First-principles data

Compound  Symmetry  System  Method  Remark  Result
Ru  P6₃/mmc, No. 194  randomly distributed Al_Ru substitutional defects, defect-to-lattice-site ratio 3.1:100  DFT-PBEsol  -  g(EF), electronic density of states per atom at the Fermi level 0.81 states/(eV atom)
tantalum silicide (TaSi₂)  P6₂22, No. 180  randomly distributed Ta_Si substitutional defects, 3.2 defects per 100 lattice sites, i.e. 5% of the Si sublattice  DFT-PBEsol  -  g(EF), electronic density of states per atom at the Fermi level 0.39 states/(eV atom)
Mo₃Al intermetallic  Pm3̄n, No. 223  unsupported Ø 0.42 nm nanowire with [111] axial orientation, made, 8 atoms per unit cell, composition Al₂Mo₆  PBEsol on rescaled r2SCAN geometries  partly reconstructed from the ideal cut; functionals differ widely on its moments; its moments gain little, and may vanish with more k-points  g(EF), electronic density of states per atom at the Fermi level 0.691 states/(eV atom)
Ir  Fm3̄m, No. 225  freestanding (100) thin film (t = 1.35 nm), 7 monolayers  PBEsol + non-self-consistent spin-orbit coupling on rescaled r2SCAN geometries  -  g(EF), electronic density of states per atom at the Fermi level 0.948 states/(eV atom)
Ta  Im-3m  randomly placed Al atoms on Ta sites, 6.0 per 100 lattice sites  DFT-PBEsol  -  g(EF), electronic density of states per atom at the Fermi level 1.1 states/(eV atom)
molybdenum silicide (MoSi₂)  I4/mmm, No. 139  freestanding (110) thin film (t = 1.81 nm), 8 atomic planes, ordered array of 5.6 F adatoms per nm² on the upper surface  PBEsol on rescaled r2SCAN geometries  -  N(EF) per atom of the conductor 0.316 states/(eV atom)
Al3Sc  Pm-3m  free-standing 3.07 nm thick (111) film, 13 atomic layers, with 3.5 N atoms/nm² adsorbed in an ordered layer on the top face  DFT-r2SCAN  -  N(EF) per atom of the conductor 0.306 states/(eV atom)
hafnium silicide (HfSi)  Pnma, No. 62  randomly distributed Hf vacancies, 6.2 defects per 100 lattice sites, i.e. 12% of the Hf sublattice  r2SCAN on PBEsol geometries  -  g(EF), electronic density of states per atom at the Fermi level 0.37 states/(eV atom)
Rh  Fm3̄m, No. 225  freestanding (111) thin film (t = 0.44 nm), 2 monolayers  PBEsol on rescaled r2SCAN geometries  the relaxation wasn't fully converged  g(EF), electronic density of states per atom at the Fermi level 1.72 states/(eV atom)
nickel silicide (NiSi)  Pnma, No. 62  freestanding (100) thin film (t = 1.79 nm), 28 atomic layers, Si termination top and bottom, bulk-truncated d12(Si–Ni) = 0.87 Å  PBEsol on rescaled r2SCAN geometries  -  g(EF), electronic density of states per atom at the Fermi level 0.473 states/(eV atom)
OsAl intermetallic  Pm3̄m, No. 221  randomly distributed Os vacancies, 6.1 defects per 100 lattice sites, i.e. 12% of the Os sublattice  LDA on PBEsol geometries  -  g(EF), electronic density of states per atom at the Fermi level 0.67 states/(eV atom)
PtAl  P213  free-standing 2.19 nm thick (100) film, 18 atomic layers, both faces Al/Pt-terminated and cut 0.92 Å above the next Al/Pt layer  RPBE on rescaled r2SCAN geometries  -  g(EF), electronic density of states per atom at the Fermi level 0.157 states/(eV atom)
RuAl intermetallic  Pm3̄m, No. 221  unsupported Ø 0.44 nm nanowire with [111] axial orientation, made, 6 atoms per unit cell, composition Al₃Ru₃  PBEsol on rescaled r2SCAN geometries  -  g(EF), electronic density of states per atom at the Fermi level 0.603 states/(eV atom)
NiAl intermetallic  Pm3̄m, No. 221  freestanding (110) thin film (t = 0.4 nm), 2 monolayers  PBEsol on rescaled r2SCAN geometries  -  g(EF), electronic density of states per atom at the Fermi level 0.749 states/(eV atom)
RhAl intermetallic  Pm3̄m, No. 221  unsupported Ø 0.57 nm nanowire with [111] axial orientation, made, 10 atoms per unit cell, composition Al₅Rh₅  RPBE on rescaled r2SCAN geometries  -  Fermi-level density of states D(EF) after broadening (EF lying in the energy gap) 0.462 states/(eV atom)
cobalt silicide (CoSi₂)  Fm3̄m, No. 225  freestanding (110) thin film (t = 0.38 nm), 2 monolayers  RPBE on rescaled r2SCAN geometries  -  g(EF), electronic density of states per atom at the Fermi level 0.603 states/(eV atom)
TaC  Fm-3m  randomly placed Cl atoms on C sites, 12.0 per 100 lattice sites, or 24% of the C sites  r2SCAN on PBEsol geometries  the lattice partly rebuilt itself on relaxing; a cell changed shape, which a film might not allow; not fully relaxed  g(EF), electronic density of states per atom at the Fermi level 0.35 states/(eV atom)
molybdenum phosphide (MoP)  P6̄m2, No. 187  unsupported Ø 1.2 nm nanowire with [101̄0] axial orientation, made, 44 atoms per unit cell, composition Mo₂₂P₂₂  DFT-r2SCAN  magnetic here, unlike the bulk, perhaps spuriously; functionals differ widely on its moments  g(EF), electronic density of states per atom at the Fermi level 0.589 states/(eV atom)
RhSi  P213  free-standing 0.46 nm diameter [100] nanowire, 6 atoms per repeat, as Rh3Si3  PBEsol + non-self-consistent spin-orbit coupling on rescaled r2SCAN geometries  partly reconstructed from the ideal cut  g(EF), electronic density of states per atom at the Fermi level 0.536 states/(eV atom)
Al  Fm3̄m, No. 225  freestanding (111) thin film (t = 0.69 nm), 3 atomic planes, ordered array of 7.3 F adatoms per nm² on the upper surface  RPBE on rescaled r2SCAN geometries  partly reconstructed from the ideal cut  N(EF) per atom of the conductor 0.468 states/(eV atom)
Nb  Im-3m  free-standing 3.05 nm thick (110) film, 13 atomic layers  RPBE on rescaled r2SCAN geometries  -  g(EF), electronic density of states per atom at the Fermi level 1.51 states/(eV atom)
tungsten silicide (WSi₂)  I4/mmm, No. 139  O atoms randomly occupying interstitial sites, defect-to-lattice-site ratio 3.2:100  DFT-PBEsol  -  g(EF), electronic density of states per atom at the Fermi level 0.10 states/(eV atom)
platinum silicide (PtSi)  Pnma, No. 62  randomly distributed Pt_Si substitutional defects, 12.0 defects per 100 lattice sites, i.e. 24% of the Si sublattice  LDA on PBEsol geometries  the perfect host distorts too; the lattice partly rebuilt itself on relaxing; a cell changed shape, which a film might not allow  g(EF), electronic density of states per atom at the Fermi level 0.38 states/(eV atom)
Mo  Im3̄m, No. 229  N atoms randomly occupying interstitial sites, defect-to-lattice-site ratio 3.0:100  r2SCAN on PBEsol geometries  -  g(EF), electronic density of states per atom at the Fermi level 0.59 states/(eV atom)